Relaxed structures from a DFT study of a Ge vacancy near the interface of pseudomorphic Si on Si0.75Ge0.25(001)

They can include metastable forms and reference structures, such as a clean host or a free molecule. Learned potentials proposed many of the starting structures, and made any amorphous part.

A periodic cell (Ge29Si210, charge +2), relaxed in r2SCAN:
239
Lattice="12.287 0 0 0 12.287 0 0 0 32.6992" pbc="T T T"
Si 7.997 0.606 0.687
Si 11.678 1.873 0.694
Si 3.075 3.066 0.712
Si 6.75 4.33 0.69
Ge 10.447 5.53 0.713
Si 1.854 6.751 0.708
Si 5.528 8.002 0.706
Ge 9.215 9.221 0.712
Ge 0.643 10.408 0.689
Si 4.317 11.675 0.714
Si 6.172 6.171 2.047
Ge 0.021 0.026 2.079
Si 3.701 1.229 2.07
Ge 7.386 2.468 2.072
Si 11.079 3.672 2.095
Si 2.438 4.903 2.054
Si 9.851 7.381 2.112
Si 1.25 8.563 2.1
Si 4.909 9.832 2.08
Si 8.559 11.08 2.078
Si 1.889 0.618 3.449
Si 5.529 1.817 3.44
Si 0.617 4.319 3.442
Ge 4.3 5.555 3.423
Si 7.995 6.776 3.421
Si 6.74 10.452 3.444
Si 9.257 3.06 3.455
Si 11.699 7.97 3.462
Si 3.075 9.224 3.452
Ge 10.41 11.675 3.479
Si 6.152 0.006 4.811
Ge 1.23 2.461 4.838
Ge 4.924 3.664 4.846
Ge 8.623 4.926 4.824
Si 0.019 6.136 4.835
Si 3.654 7.394 4.822
Si 7.371 8.6 4.769
Si 11.082 9.801 4.809
Si 2.492 11.08 4.802
Si 9.821 1.258 4.863
Si 7.969 0.652 6.18
Si 11.652 1.846 6.23
Si 3.068 3.081 6.242
Si 6.78 4.294 6.22
Si 10.489 5.518 6.215
Si 1.855 6.747 6.199
Ge 5.544 7.964 6.177
Ge 9.224 9.162 6.176
Ge 0.627 10.467 6.194
Si 4.309 11.727 6.164
Si 1.229 8.582 7.541
Si 0 0.04 7.607
Si 3.692 1.239 7.569
Si 7.381 2.466 7.571
Si 11.077 3.688 7.588
Si 2.471 4.915 7.588
Si 6.149 6.105 7.583
Si 9.823 7.31 7.587
Ge 4.935 9.889 7.566
Ge 8.626 11.089 7.57
Si 1.859 0.638 8.935
Si 5.535 1.874 8.913
Si 9.224 3.063 8.93
Si 0.632 4.307 8.948
Si 4.327 5.497 8.946
Si 7.975 6.709 8.933
Ge 11.672 7.993 8.948
Ge 3.044 9.233 8.947
Si 6.796 10.456 8.952
Si 10.466 11.687 8.979
Ge 6.172 0.054 10.33
Si 9.816 1.256 10.328
Si 1.278 2.477 10.293
Si 4.94 3.652 10.344
Si 8.591 4.868 10.313
Si 0.04 6.138 10.316
Ge 3.7 7.331 10.343
Ge 7.393 8.586 10.323
Si 11.064 9.863 10.348
Si 2.407 11.09 10.31
Si 8.017 0.653 11.72
Ge 11.713 1.822 11.67
Si 3.083 3.082 11.69
Si 6.773 4.298 11.687
Ge 10.431 5.582 11.658
Si 1.833 6.738 11.716
Si 5.559 7.929 11.706
Si 9.23 9.266 11.696
Si 0.624 10.442 11.695
Ge 4.271 11.672 11.688
Si 1.257 8.605 13.038
Si 3.715 1.263 13.061
Ge 11.01 3.687 13.076
Si 2.454 4.903 13.058
Si 6.161 6.091 13.092
Si 9.79 7.424 13.059
Ge 4.939 9.785 13.098
Si 8.616 11.109 13.082
Si 0.039 12.26 13.071
Si 1.88 0.583 14.429
Si 9.11 3.091 14.399
Si 0.63 4.294 14.431
Si 4.29 5.522 14.428
Si 7.982 6.779 14.432
Ge 11.668 8.025 14.413
Si 6.802 10.454 14.45
Si 10.477 11.671 14.422
Si 5.514 1.834 14.465
Si 3.058 9.185 14.453
Si 6.172 0.003 15.787
Ge 9.781 1.239 15.77
Ge 1.244 2.44 15.799
Si 4.954 3.703 15.78
Si 8.563 4.923 15.773
Ge 0.013 6.13 15.817
Si 3.696 7.36 15.8
Si 7.386 8.611 15.804
Si 11.057 9.864 15.817
Si 2.471 11.042 15.79
Si 5.538 7.993 17.147
Si 4.297 11.68 17.144
Si 7.96 0.607 17.193
Si 11.662 1.86 17.181
Si 3.114 3.068 17.167
Si 6.761 4.314 17.168
Si 10.423 5.503 17.159
Si 1.883 6.763 17.185
Si 9.222 9.22 17.16
Si 0.621 10.457 17.156
Si 12.282 0.002 18.511
Si 3.705 1.228 18.514
Si 7.37 2.467 18.521
Si 11.048 3.688 18.528
Si 2.481 4.915 18.519
Si 6.146 6.158 18.515
Si 9.825 7.368 18.504
Si 1.239 8.611 18.512
Si 4.929 9.836 18.502
Si 8.6 11.05 18.525
Si 1.844 0.626 19.861
Si 5.536 1.848 19.879
Si 9.212 3.07 19.881
Si 0.626 4.301 19.863
Si 4.314 5.535 19.876
Si 7.99 6.762 19.868
Si 11.679 7.98 19.854
Si 3.08 9.231 19.86
Si 6.759 10.444 19.873
Si 10.444 11.672 19.87
Si 6.15 0.002 21.225
Si 9.833 1.227 21.226
Si 1.234 2.462 21.22
Si 4.921 3.691 21.228
Si 8.604 4.919 21.224
Si 0.01 6.147 21.215
Si 3.693 7.383 21.217
Si 7.375 8.602 21.223
Si 11.061 9.825 21.213
Si 2.462 11.068 21.215
Si 7.992 0.613 22.578
Si 11.677 1.845 22.573
Si 3.076 3.078 22.574
Si 6.765 4.303 22.579
Si 10.453 5.531 22.569
Si 1.851 6.766 22.568
Si 5.534 7.99 22.575
Si 9.22 9.216 22.573
Si 0.617 10.445 22.565
Si 4.303 11.681 22.572
Si 0.004 0.002 23.922
Si 3.689 1.234 23.926
Si 7.379 2.458 23.927
Si 11.065 3.69 23.925
Si 2.463 4.922 23.924
Si 6.149 6.147 23.927
Si 9.838 7.373 23.923
Si 1.233 8.607 23.923
Si 4.918 9.835 23.923
Si 8.608 11.059 23.928
Si 1.847 0.618 25.276
Si 5.534 1.845 25.277
Si 9.223 3.073 25.278
Si 0.621 4.307 25.276
Si 4.306 5.533 25.277
Si 7.995 6.759 25.276
Si 11.679 7.99 25.277
Si 3.077 9.221 25.275
Si 6.762 10.446 25.277
Si 10.451 11.676 25.279
Si 6.147 0.002 26.629
Si 9.837 1.233 26.633
Si 1.235 2.464 26.629
Si 4.92 3.689 26.628
Si 8.605 4.915 26.63
Si 0.005 6.148 26.631
Si 3.691 7.377 26.626
Si 7.38 8.602 26.627
Si 11.066 9.833 26.631
Si 2.463 11.064 26.628
Si 7.99 0.617 27.981
Si 11.681 1.85 27.985
Si 3.08 3.076 27.981
Si 6.761 4.3 27.982
Si 10.448 5.529 27.982
Si 1.851 6.763 27.98
Si 5.536 7.987 27.975
Si 9.222 9.22 27.982
Si 0.624 10.449 27.981
Si 4.305 11.677 27.983
Si 0.013 0.006 29.333
Si 3.693 1.236 29.337
Si 7.373 2.458 29.337
Si 11.064 3.691 29.342
Si 2.466 4.921 29.332
Si 6.142 6.144 29.331
Si 9.831 7.372 29.33
Si 1.239 8.607 29.333
Si 4.925 9.829 29.326
Si 8.607 11.064 29.335
Si 1.853 0.619 30.691
Si 5.533 1.847 30.697
Si 9.216 3.071 30.689
Si 0.628 4.307 30.688
Si 4.303 5.534 30.693
Si 7.983 6.761 30.679
Si 11.678 7.985 30.673
Si 3.09 9.213 30.684
Si 6.761 10.448 30.683
Si 10.456 11.684 30.681
Si 6.15 -0.001 32.045
Si 9.84 1.232 32.047
Si 1.239 2.464 32.044
Si 8.581 4.916 32.026
Si 0.026 6.158 32.033
Si 7.351 8.597 32.029
Si 11.062 9.829 32.008
Si 2.504 11.065 32.027
Si 4.91 3.691 32.051
Si 3.691 7.375 32.053

A periodic cell (Ge29Si210, charge +2), relaxed in r2SCAN:
239
Lattice="12.287 0 0 0 12.287 0 0 0 32.6992" pbc="T T T"
Si 7.989 0.604 0.691
Si 11.671 1.872 0.697
Si 3.065 3.061 0.714
Si 6.742 4.327 0.693
Ge 10.44 5.528 0.717
Si 1.846 6.747 0.712
Si 5.52 7.999 0.711
Ge 9.206 9.22 0.716
Ge 0.634 10.405 0.693
Si 4.308 11.672 0.718
Ge 0.012 0.024 2.081
Si 3.692 1.227 2.074
Ge 7.378 2.467 2.077
Si 11.072 3.671 2.1
Si 2.429 4.897 2.056
Si 6.164 6.166 2.052
Si 9.841 7.378 2.114
Si 1.241 8.56 2.102
Si 4.9 9.829 2.083
Si 8.551 11.079 2.082
Si 5.52 1.815 3.445
Si 0.609 4.319 3.448
Ge 4.288 5.55 3.423
Si 7.987 6.773 3.426
Si 6.733 10.449 3.447
Si 1.879 0.615 3.451
Si 9.249 3.058 3.46
Si 11.689 7.969 3.464
Si 3.066 9.221 3.454
Ge 10.403 11.674 3.483
Si 6.144 0.004 4.814
Ge 1.222 2.458 4.843
Ge 4.915 3.662 4.848
Ge 8.616 4.922 4.831
Si 0.006 6.139 4.84
Si 3.644 7.387 4.819
Si 7.362 8.596 4.769
Si 11.073 9.798 4.81
Si 2.485 11.078 4.803
Si 9.812 1.256 4.868
Si 7.963 0.647 6.186
Si 11.644 1.844 6.239
Si 3.059 3.079 6.246
Si 6.77 4.293 6.225
Si 10.481 5.514 6.226
Si 1.841 6.752 6.202
Ge 5.53 7.956 6.172
Ge 9.219 9.161 6.175
Ge 0.623 10.467 6.197
Si 4.3 11.724 6.166
Si 12.28 0.034 7.609
Si 3.69 1.24 7.572
Si 7.37 2.462 7.572
Si 11.067 3.68 7.604
Si 2.451 4.921 7.581
Si 6.136 6.107 7.581
Si 9.811 7.309 7.585
Si 1.222 8.589 7.553
Ge 4.928 9.878 7.553
Ge 8.618 11.079 7.568
Si 1.857 0.64 8.944
Si 5.528 1.873 8.923
Si 9.205 3.057 8.946
Si 4.297 5.5 8.931
Si 7.968 6.705 8.932
Si 6.777 10.445 8.941
Si 0.628 4.303 8.964
Ge 11.662 7.99 8.953
Ge 3.048 9.242 8.961
Si 10.463 11.684 8.982
Ge 6.177 0.025 10.299
Si 9.814 1.237 10.318
Si 1.274 2.463 10.316
Si 4.904 3.679 10.31
Si 8.567 4.875 10.303
Si 0.024 6.131 10.323
Ge 3.69 7.336 10.343
Ge 7.385 8.585 10.313
Si 11.059 9.855 10.35
Si 2.404 11.107 10.329
Si 7.993 0.629 11.74
Ge 11.696 1.811 11.681
Si 3.106 3.079 11.723
Si 6.714 4.294 11.699
Ge 10.406 5.563 11.666
Si 1.822 6.737 11.717
Si 5.549 7.947 11.71
Si 9.227 9.245 11.704
Si 0.624 10.44 11.704
Ge 4.299 11.704 11.719
Si 7.39 2.492 13.043
Si 1.25 8.599 13.044
Si 3.7 1.26 13.108
Ge 11.037 3.691 13.081
Si 2.449 4.908 13.064
Si 6.147 6.131 13.075
Si 9.788 7.411 13.059
Ge 4.925 9.792 13.095
Si 8.63 11.075 13.07
Si 0.036 12.255 13.076
Si 1.888 0.584 14.444
Si 0.634 4.288 14.438
Si 4.304 5.494 14.413
Si 7.973 6.781 14.429
Ge 11.662 8.018 14.419
Si 6.789 10.483 14.432
Si 10.47 11.672 14.431
Si 9.142 3.101 14.47
Si 3.054 9.172 14.454
Ge 9.82 1.235 15.808
Ge 1.233 2.435 15.818
Si 4.928 3.688 15.793
Si 8.593 4.956 15.809
Ge 0.014 6.127 15.824
Si 3.693 7.341 15.808
Si 7.376 8.619 15.806
Si 11.049 9.862 15.819
Si 2.447 11.023 15.799
Si 6.133 12.255 15.827
Si 6.766 4.284 17.137
Si 5.532 7.989 17.14
Si 4.271 11.685 17.141
Si 7.941 0.638 17.167
Si 11.665 1.846 17.211
Si 3.12 3.047 17.159
Si 10.425 5.522 17.185
Si 1.88 6.754 17.189
Si 9.212 9.224 17.159
Si 0.607 10.448 17.167
Si 3.691 1.222 18.534
Si 7.365 2.469 18.534
Si 11.049 3.69 18.54
Si 2.483 4.91 18.523
Si 6.13 6.143 18.502
Si 9.827 7.377 18.519
Si 1.232 8.606 18.518
Si 4.923 9.829 18.504
Si 8.577 11.051 18.514
Si -0.001 12.283 18.532
Si 1.84 0.617 19.88
Si 5.529 1.843 19.884
Si 9.212 3.071 19.887
Si 0.623 4.295 19.867
Si 4.311 5.525 19.877
Si 7.984 6.751 19.859
Si 11.674 7.987 19.867
Si 3.07 9.229 19.863
Si 6.747 10.447 19.873
Si 10.43 11.678 19.866
Si 6.142 0 21.233
Si 9.825 1.225 21.232
Si 1.228 2.46 21.23
Si 4.917 3.686 21.236
Si 8.597 4.918 21.228
Si 0.007 6.146 21.219
Si 3.691 7.381 21.218
Si 7.362 8.594 21.218
Si 11.049 9.828 21.217
Si 2.458 11.063 21.229
Si 7.985 0.61 22.584
Si 11.671 1.843 22.579
Si 3.07 3.076 22.581
Si 6.759 4.301 22.584
Si 10.448 5.529 22.572
Si 1.844 6.766 22.571
Si 5.527 7.987 22.578
Si 9.211 9.209 22.571
Si 0.607 10.448 22.571
Si 4.299 11.675 22.582
Si 12.285 0.001 23.93
Si 3.684 1.233 23.933
Si 7.373 2.455 23.934
Si 11.056 3.687 23.929
Si 2.457 4.922 23.928
Si 6.142 6.144 23.932
Si 9.83 7.37 23.927
Si 1.224 8.605 23.926
Si 4.913 9.832 23.931
Si 8.598 11.052 23.931
Si 1.841 0.617 25.282
Si 5.528 1.843 25.283
Si 9.215 3.071 25.284
Si 0.613 4.306 25.279
Si 4.299 5.532 25.282
Si 7.988 6.757 25.281
Si 11.671 7.988 25.281
Si 3.068 9.219 25.279
Si 6.756 10.441 25.284
Si 10.443 11.671 25.282
Si 6.141 0 26.634
Si 9.828 1.228 26.637
Si 1.228 2.463 26.633
Si 4.913 3.687 26.633
Si 8.597 4.912 26.635
Si 12.284 6.146 26.635
Si 3.683 7.375 26.63
Si 7.374 8.599 26.634
Si 11.058 9.831 26.636
Si 2.457 11.062 26.633
Si 7.982 0.614 27.986
Si 11.674 1.847 27.987
Si 3.073 3.075 27.986
Si 6.754 4.298 27.987
Si 10.44 5.527 27.986
Si 1.843 6.761 27.984
Si 5.528 7.985 27.98
Si 9.215 9.217 27.988
Si 0.616 10.446 27.985
Si 4.298 11.674 27.988
Si 0.005 0.003 29.336
Si 3.685 1.233 29.341
Si 7.365 2.455 29.342
Si 11.056 3.688 29.345
Si 2.458 4.919 29.336
Si 6.134 6.141 29.336
Si 9.823 7.37 29.335
Si 1.232 8.605 29.337
Si 4.917 9.826 29.331
Si 8.6 11.062 29.341
Si 1.845 0.616 30.693
Si 5.525 1.845 30.701
Si 9.209 3.069 30.692
Si 0.62 4.304 30.691
Si 4.295 5.531 30.698
Si 7.975 6.759 30.684
Si 11.671 7.982 30.678
Si 3.082 9.21 30.689
Si 6.753 10.446 30.688
Si 10.448 11.682 30.686
Si 1.23 2.46 32.046
Si 8.574 4.913 32.03
Si 0.019 6.155 32.036
Si 7.342 8.595 32.034
Si 11.054 9.827 32.012
Si 2.494 11.062 32.031
Si 9.832 1.231 32.051
Si 4.902 3.689 32.055
Si 3.683 7.372 32.058
Si 6.142 12.284 32.05

A periodic cell (Ge29Si210, charge +2), relaxed in HSE06:
239
Lattice="12.287 0 0 0 12.287 0 0 0 32.6992" pbc="T T T"
Si 7.989 0.605 0.684
Si 11.672 1.874 0.691
Si 3.065 3.061 0.709
Si 6.742 4.329 0.687
Ge 10.44 5.527 0.712
Si 1.847 6.747 0.707
Si 5.52 8.001 0.705
Ge 9.206 9.221 0.712
Ge 0.636 10.404 0.687
Si 4.31 11.673 0.713
Si 2.428 4.896 2.049
Si 6.166 6.168 2.044
Ge 0.013 0.025 2.076
Si 3.693 1.227 2.068
Ge 7.38 2.468 2.07
Si 11.073 3.67 2.096
Si 9.844 7.379 2.111
Si 1.243 8.558 2.099
Si 4.901 9.83 2.078
Si 8.549 11.081 2.077
Si 1.882 0.617 3.446
Si 5.521 1.814 3.439
Si 0.61 4.32 3.443
Ge 4.288 5.551 3.416
Si 7.988 6.775 3.418
Si 3.067 9.223 3.449
Si 6.731 10.451 3.441
Si 9.252 3.058 3.457
Si 11.691 7.968 3.46
Ge 10.402 11.676 3.48
Si 6.145 0.005 4.809
Ge 1.222 2.459 4.84
Ge 4.916 3.661 4.845
Ge 8.618 4.924 4.827
Si 0.008 6.139 4.836
Si 3.643 7.389 4.813
Si 7.363 8.597 4.76
Si 11.076 9.798 4.804
Si 2.489 11.08 4.797
Si 9.813 1.258 4.867
Si 7.962 0.65 6.182
Si 11.643 1.845 6.238
Si 3.059 3.081 6.246
Si 6.772 4.293 6.223
Si 10.485 5.514 6.223
Si 1.842 6.753 6.197
Ge 5.531 7.956 6.166
Ge 9.22 9.159 6.168
Ge 0.625 10.47 6.192
Si 4.301 11.729 6.16
Si 1.224 8.59 7.548
Ge 4.93 9.881 7.547
Si 12.282 0.037 7.609
Si 3.691 1.241 7.569
Si 7.372 2.464 7.569
Si 11.069 3.681 7.603
Si 2.452 4.923 7.577
Si 6.137 6.106 7.577
Si 9.812 7.307 7.582
Ge 8.623 11.08 7.562
Si 1.859 0.643 8.941
Si 5.529 1.876 8.918
Si 9.207 3.057 8.942
Si 4.298 5.501 8.927
Si 7.969 6.703 8.927
Si 6.78 10.446 8.937
Si 0.631 4.306 8.961
Ge 11.663 7.992 8.95
Ge 3.049 9.245 8.959
Si 10.466 11.684 8.98
Ge 6.181 0.028 10.293
Si 9.819 1.238 10.313
Si 1.275 2.465 10.312
Si 4.905 3.681 10.304
Si 8.568 4.875 10.299
Si 0.026 6.133 10.322
Ge 3.69 7.337 10.343
Ge 7.389 8.584 10.311
Si 2.4 11.112 10.328
Si 11.061 9.858 10.351
Si 8.002 0.619 11.733
Ge 11.699 1.81 11.681
Si 3.103 3.096 11.715
Si 6.712 4.304 11.692
Ge 10.406 5.567 11.664
Si 1.821 6.739 11.718
Si 5.552 7.945 11.711
Si 9.23 9.246 11.704
Si 0.624 10.44 11.706
Ge 4.306 11.697 11.717
Si 7.439 2.506 13.011
Si 1.251 8.6 13.045
Si 3.655 1.254 13.082
Ge 11.037 3.692 13.08
Si 2.442 4.912 13.067
Si 6.151 6.132 13.079
Si 9.787 7.414 13.062
Ge 4.925 9.787 13.101
Si 8.638 11.074 13.074
Si 0.036 12.252 13.078
Si 0.632 4.29 14.443
Si 4.299 5.505 14.407
Si 7.974 6.784 14.433
Ge 11.662 8.02 14.424
Si 6.798 10.473 14.43
Si 10.474 11.669 14.436
Si 1.878 0.579 14.46
Si 9.15 3.105 14.486
Si 3.052 9.168 14.46
Ge 9.823 1.231 15.816
Ge 1.226 2.436 15.826
Si 4.904 3.732 15.832
Si 8.594 4.961 15.815
Ge 0.014 6.129 15.833
Si 3.693 7.341 15.817
Si 7.378 8.617 15.816
Si 11.049 9.862 15.828
Si 2.445 11.016 15.806
Si 6.15 12.21 15.869
Si 6.776 4.283 17.149
Si 5.532 7.988 17.148
Si 7.951 0.64 17.187
Si 11.663 1.845 17.225
Si 3.106 3.041 17.178
Si 10.424 5.521 17.196
Si 1.88 6.755 17.199
Si 9.214 9.221 17.168
Si 0.606 10.447 17.177
Si 4.26 11.681 17.157
Si 3.692 1.219 18.548
Si 7.364 2.468 18.547
Si 2.482 4.913 18.534
Si 6.128 6.143 18.51
Si 9.827 7.377 18.528
Si 1.232 8.605 18.527
Si 4.924 9.825 18.514
Si 8.577 11.045 18.526
Si 12.286 12.281 18.542
Si 11.047 3.69 18.55
Si 1.838 0.615 19.89
Si 5.529 1.841 19.895
Si 9.212 3.07 19.898
Si 0.622 4.294 19.877
Si 4.31 5.525 19.887
Si 7.984 6.749 19.867
Si 11.674 7.986 19.875
Si 3.069 9.228 19.872
Si 6.747 10.443 19.883
Si 10.431 11.676 19.875
Si 9.824 1.223 21.239
Si 1.227 2.459 21.238
Si 4.917 3.686 21.244
Si 8.596 4.917 21.236
Si 0.007 6.145 21.226
Si 3.69 7.38 21.225
Si 7.362 8.591 21.226
Si 11.048 9.826 21.224
Si 2.458 11.061 21.237
Si 6.143 12.284 21.241
Si 7.985 0.608 22.59
Si 11.67 1.842 22.585
Si 3.069 3.075 22.587
Si 6.759 4.299 22.591
Si 10.448 5.528 22.577
Si 1.844 6.764 22.577
Si 5.526 7.986 22.584
Si 9.21 9.208 22.577
Si 0.606 10.447 22.577
Si 4.298 11.675 22.589
Si 12.285 0 23.934
Si 3.684 1.232 23.937
Si 7.372 2.454 23.938
Si 11.056 3.686 23.933
Si 2.457 4.921 23.933
Si 6.142 6.143 23.936
Si 9.83 7.369 23.93
Si 1.224 8.604 23.93
Si 4.913 9.83 23.935
Si 8.598 11.05 23.935
Si 1.84 0.617 25.285
Si 5.527 1.842 25.286
Si 9.215 3.07 25.286
Si 0.613 4.305 25.282
Si 4.298 5.531 25.285
Si 7.988 6.755 25.283
Si 11.671 7.987 25.283
Si 3.068 9.218 25.281
Si 6.756 10.441 25.287
Si 10.443 11.67 25.285
Si 9.829 1.228 26.638
Si 1.228 2.462 26.635
Si 4.913 3.686 26.634
Si 8.597 4.911 26.636
Si 12.284 6.145 26.637
Si 3.683 7.375 26.631
Si 7.374 8.598 26.635
Si 11.058 9.83 26.637
Si 2.457 11.062 26.634
Si 6.141 12.286 26.636
Si 7.982 0.614 27.986
Si 11.674 1.847 27.987
Si 3.072 3.074 27.985
Si 6.753 4.298 27.987
Si 10.44 5.526 27.986
Si 1.843 6.761 27.984
Si 5.528 7.984 27.979
Si 9.215 9.217 27.987
Si 0.616 10.446 27.984
Si 4.298 11.674 27.987
Si 0.006 0.003 29.334
Si 3.686 1.233 29.339
Si 7.365 2.454 29.34
Si 11.057 3.688 29.344
Si 2.458 4.919 29.334
Si 6.134 6.141 29.334
Si 9.823 7.369 29.332
Si 1.232 8.604 29.335
Si 4.918 9.826 29.328
Si 8.6 11.062 29.339
Si 1.845 0.616 30.69
Si 5.524 1.845 30.699
Si 9.208 3.068 30.689
Si 0.621 4.304 30.687
Si 4.295 5.532 30.695
Si 7.974 6.759 30.679
Si 11.671 7.982 30.673
Si 3.083 9.21 30.685
Si 6.753 10.446 30.684
Si 10.448 11.682 30.681
Si 9.834 1.231 32.046
Si 1.231 2.461 32.041
Si 8.573 4.913 32.024
Si 0.02 6.155 32.031
Si 7.341 8.595 32.029
Si 11.055 9.826 32.005
Si 2.498 11.062 32.026
Si 6.143 12.284 32.045
Si 4.901 3.689 32.051
Si 3.684 7.373 32.054

A periodic cell (Ge29Si210, charge +1, net moment 1 μB), relaxed in HSE06:
239
Lattice="12.287 0 0 0 12.287 0 0 0 32.6992" pbc="T T T"
Si 7.989 0.61 0.687
Si 11.672 1.882 0.696
Si 3.065 3.067 0.712
Si 6.741 4.335 0.691
Ge 10.44 5.534 0.718
Si 1.845 6.753 0.711
Si 5.519 8.006 0.707
Ge 9.205 9.226 0.715
Ge 0.635 10.41 0.691
Si 4.309 11.679 0.714
Si 6.166 6.176 2.049
Ge 0.016 0.035 2.081
Si 3.696 1.235 2.072
Ge 7.383 2.475 2.076
Si 11.078 3.68 2.106
Si 2.43 4.905 2.055
Si 9.845 7.388 2.118
Si 1.243 8.567 2.105
Si 4.902 9.838 2.08
Si 8.552 11.09 2.083
Si 5.522 1.825 3.445
Ge 4.289 5.563 3.425
Si 7.987 6.787 3.426
Si 6.731 10.463 3.446
Si 1.885 0.63 3.453
Si 9.255 3.069 3.466
Si 0.614 4.337 3.456
Si 11.691 7.983 3.47
Si 3.069 9.235 3.454
Ge 10.404 11.689 3.487
Si 6.148 0.018 4.816
Ge 8.622 4.938 4.835
Si 3.646 7.405 4.823
Si 7.362 8.612 4.767
Si 11.079 9.815 4.817
Si 2.495 11.095 4.804
Si 9.819 1.27 4.879
Ge 1.228 2.474 4.85
Ge 4.919 3.674 4.854
Si 0.017 6.162 4.852
Si 7.963 0.666 6.192
Si 6.775 4.31 6.233
Si 10.489 5.532 6.232
Si 1.85 6.784 6.22
Ge 5.53 7.978 6.179
Ge 9.215 9.183 6.177
Ge 0.633 10.488 6.202
Si 4.305 11.747 6.172
Si 11.651 1.859 6.251
Si 3.064 3.099 6.259
Si 0.015 0.053 7.623
Si 3.697 1.259 7.585
Si 7.374 2.481 7.579
Si 11.078 3.7 7.611
Si 2.457 4.945 7.589
Si 6.138 6.125 7.585
Si 9.816 7.333 7.584
Si 1.244 8.629 7.582
Ge 4.931 9.904 7.566
Ge 8.617 11.102 7.582
Si 5.534 1.898 8.935
Si 9.214 3.073 8.946
Si 4.301 5.527 8.942
Si 7.972 6.733 8.928
Si 1.871 0.664 8.967
Si 0.637 4.323 8.973
Ge 11.665 8.019 8.954
Ge 3.063 9.309 9.013
Si 6.771 10.475 8.965
Si 10.478 11.695 8.98
Ge 6.162 0.057 10.334
Si 9.847 1.251 10.308
Si 1.297 2.494 10.33
Si 4.892 3.701 10.319
Si 8.579 4.902 10.29
Si 0.023 6.159 10.319
Ge 7.389 8.605 10.326
Ge 3.693 7.367 10.355
Si 11.075 9.88 10.365
Si 2.457 11.191 10.418
Si 8.034 0.607 11.719
Ge 11.718 1.82 11.684
Si 6.711 4.35 11.677
Ge 10.411 5.584 11.667
Si 1.806 6.782 11.714
Si 5.546 7.985 11.729
Si 9.238 9.261 11.713
Si 0.637 10.475 11.719
Si 3.097 3.121 11.752
Ge 4.327 11.862 11.878
Si 7.592 2.566 12.901
Si 2.424 4.96 13.048
Ge 11.054 3.703 13.072
Si 6.128 6.155 13.091
Si 9.783 7.42 13.069
Si 1.25 8.63 13.053
Ge 4.936 9.84 13.126
Si 8.643 11.073 13.099
Si 0.065 12.279 13.101
Si 3.814 1.517 13.355
Si 0.639 4.294 14.447
Si 4.271 5.495 14.41
Si 7.974 6.76 14.436
Ge 11.663 8.023 14.425
Si 10.494 11.668 14.439
Si 1.908 0.619 14.469
Si 9.185 3.094 14.5
Si 3.056 9.182 14.468
Si 6.818 10.444 14.475
Si 4.811 3.486 15.543
Ge 9.801 1.199 15.83
Ge 1.188 2.428 15.845
Si 8.556 4.927 15.809
Ge 12.28 6.122 15.832
Si 3.681 7.334 15.805
Si 7.383 8.583 15.816
Si 11.049 9.855 15.835
Si 2.457 11.036 15.809
Si 6.152 12.221 15.837
Si 6.666 4.167 17.012
Si 3.102 3.029 17.135
Si 5.525 7.958 17.142
Si 7.938 0.574 17.198
Si 11.633 1.829 17.233
Si 10.396 5.498 17.189
Si 1.869 6.744 17.192
Si 9.213 9.198 17.172
Si 0.614 10.443 17.171
Si 4.292 11.642 17.157
Si 6.101 6.054 18.43
Si 3.688 1.2 18.511
Si 7.337 2.438 18.497
Si 11.027 3.676 18.55
Si 2.478 4.882 18.504
Si 9.816 7.352 18.524
Si 1.227 8.592 18.522
Si 4.911 9.794 18.513
Si 8.587 11.021 18.536
Si 12.277 12.265 18.543
Si 7.949 6.698 19.82
Si 1.842 0.6 19.872
Si 5.517 1.819 19.871
Si 9.177 3.053 19.871
Si 0.618 4.276 19.858
Si 4.301 5.499 19.861
Si 11.668 7.964 19.868
Si 3.066 9.199 19.873
Si 6.741 10.412 19.874
Si 10.431 11.646 19.883
Si 9.808 1.208 21.219
Si 1.222 2.441 21.222
Si 4.907 3.663 21.223
Si 8.579 4.896 21.218
Si 0.005 6.122 21.214
Si 3.683 7.348 21.213
Si 7.347 8.549 21.197
Si 11.049 9.801 21.226
Si 2.454 11.043 21.224
Si 6.134 12.263 21.222
Si 7.974 0.59 22.576
Si 11.658 1.828 22.566
Si 3.062 3.058 22.575
Si 6.746 4.281 22.578
Si 10.437 5.509 22.558
Si 1.84 6.74 22.57
Si 5.518 7.963 22.572
Si 9.196 9.177 22.557
Si 0.606 10.427 22.572
Si 4.293 11.658 22.577
Si 3.677 1.216 23.926
Si 7.364 2.438 23.927
Si 11.048 3.671 23.92
Si 2.451 4.901 23.927
Si 6.135 6.125 23.929
Si 9.825 7.349 23.919
Si 1.225 8.586 23.923
Si 4.909 9.812 23.922
Si 8.589 11.028 23.916
Si 12.276 12.274 23.92
Si 1.831 0.606 25.274
Si 5.52 1.83 25.278
Si 9.207 3.057 25.276
Si 0.604 4.291 25.274
Si 4.292 5.517 25.28
Si 7.982 6.74 25.275
Si 11.666 7.973 25.272
Si 3.066 9.204 25.275
Si 6.75 10.427 25.276
Si 10.433 11.655 25.27
Si 9.823 1.215 26.628
Si 1.222 2.451 26.629
Si 4.909 3.675 26.63
Si 8.593 4.899 26.63
Si 12.28 6.134 26.629
Si 3.681 7.364 26.627
Si 7.371 8.587 26.627
Si 11.054 9.818 26.626
Si 2.452 11.052 26.625
Si 6.136 12.274 26.628
Si 7.977 0.607 27.98
Si 11.667 1.838 27.981
Si 3.067 3.067 27.981
Si 6.749 4.29 27.983
Si 10.436 5.519 27.981
Si 1.838 6.754 27.979
Si 5.526 7.977 27.975
Si 9.211 9.21 27.981
Si 0.611 10.439 27.977
Si 4.293 11.668 27.981
Si 3.683 1.228 29.337
Si 7.364 2.449 29.337
Si 11.054 3.682 29.34
Si 2.456 4.914 29.332
Si 6.133 6.136 29.332
Si 9.821 7.364 29.329
Si 1.23 8.6 29.331
Si 4.915 9.821 29.325
Si 8.598 11.057 29.335
Si 0.003 12.284 29.33
Si 1.842 0.615 30.689
Si 5.522 1.844 30.698
Si 9.206 3.068 30.688
Si 0.618 4.304 30.686
Si 4.292 5.531 30.694
Si 7.973 6.759 30.679
Si 11.668 7.981 30.672
Si 3.08 9.209 30.683
Si 6.751 10.446 30.683
Si 10.446 11.682 30.681
Si 9.835 1.233 32.048
Si 1.231 2.463 32.042
Si 8.573 4.914 32.026
Si 0.02 6.157 32.033
Si 7.341 8.597 32.029
Si 11.055 9.828 32.006
Si 2.497 11.064 32.026
Si 6.143 12.286 32.046
Si 4.901 3.69 32.053
Si 3.683 7.374 32.055
